First-principles data

Formula; Case; Functional; Remark; Result
amorphous In-Zn oxide (In:Zn = 1:5); "O atom (bonded to 2 In and 1 Zn; 3.28 Å from the defect) at interstitial H (charge -1; as H on metal; nearest metals Zn at 1.7 Å, Zn at 1.7 Å, Zn at 2.9 Å, Zn at 3.1 Å and Zn at 3.2 Å)"; HSE06 on r2SCAN geometries; "such values missed their lab check; a learned potential made the glass; usually not the lowest form at this charge"; ¹⁷O C_Q 4.79 MHz
an extra Si atom in amorphous Ru46W28N26; relaxed from the largest voids, mean over sites; RPBE on r2SCAN geometries; "not checked against measurements; a learned potential made the glass; the glass settled further at some sites"; heat of solution relative to bulk Si -0.44 eV
solid Mn(C5H5)(C3H4)(CO)2 (C3H4 has SMILES C=C=C); molecular crystal in the P21/c structure, primitive cell of 8 formula units; r2SCAN-D4//rev-vdW-DF2; the same calculation in rev-vdW-DF2 missed its lab check on differences between like compounds; "ΔE_sub (static, no vibrations) 84.1 kJ/mol; approximate solid-to-gas enthalpy change at 298 K (static energy change − 2RT) 79.2 kJ/mol; D4 dispersion contribution to the static sublimation energy 48.7 kJ/mol"
amorphous Ga-Zn oxide (Ga:Zn = 2:1); "H atom (of a hydroxyl; nearest O at 1.015 and 1.61 Å; its O has Ga at 1.88 Å (which has 4 O), Ga at 1.88 Å (4 O)) at interstitial H (charge +1; as a hydroxyl; nearest metals Ga at 2.4 Å, Ga at 2.6 Å, Zn at 2.6 Å, Ga at 2.6 Å and Zn at 3.2 Å)"; HSE06 on r2SCAN geometries; "such values missed their lab check, which had only other elements; a learned potential made the glass"; "²H quadrupolar coupling constant (C_Q) 0.162 MHz; η (EFG) 0.12"